Calculated properties

Task: estimate the rev-vdW-DF2 result for the band of the bend of OH bonded to Ga (2 modes per cell) at the reacting site before the step Ga-O-H* + HfCl4 → Ga-O-HfCl3* + HCl (earlier: GaMe3 binds at O-H and loses Me as CH4, then H2O replaces the grafted group's Me with OH, releasing CH4 (twice)) on Q³ α-cristobalite SiO₂(101) surface (4.9 SiOH nm⁻²) (1.6 nm² cell) (remark: not checked against measurements).
Answer: out-of-plane IR intensity per cell 15 km/mol

Q: What does r²SCAN+rVV10 give for the band of the wag of PH2 bonded to Si (one mode per cell) at the reacting site after the step PH3(g) → PH2* + H* (at an adatom and the nearest rest atom (bare Si and bare Si)) on clean Si(111)-(2×2) adatom surface (1.5 nm² cell) (remark: not checked against measurements; the product may have lower forms)?
A: The out-of-plane IR intensity per cell is 0.0 km/mol.